DFT results

Task: estimate the HLE17 result for Si3C4 (No. 12).
Answer: calculated smallest direct gap 2.260 eV

Task: estimate the HSEsol result for ordered Si0.5Ge0.375Sn0.125 (No. 35).
Answer: calculated smallest direct gap 0.552 eV and median optical transition energy 4.008 eV

Q: What does PBEsol0 give for In4Al2P5As (No. 156) (lattice parameters set to In4Ga2P5As values)?
A: The calculated smallest direct gap is 2.147 eV.

Task: estimate the HSE06 hybrid DFT result for CuHg2InS4 (No. 8).
Answer: calculated smallest direct gap 0.682 eV

Task: estimate the HSE06 hybrid DFT result for Al5N3PAs (No. 44).
Answer: calculated smallest direct gap 0.989 eV

Task: estimate the DSH result for AgCa2AlTe4 (I-42m).
Answer: calculated smallest direct gap 3.203 eV

Task: estimate the DFT-LDA result for YO2 (C2/m).
Answer: calculated smallest direct gap 3.794 eV

Q: What does rVV10 give for C5H8BrIN2OTe (No. 2)?
A: The calculated smallest direct gap is 1.698 eV.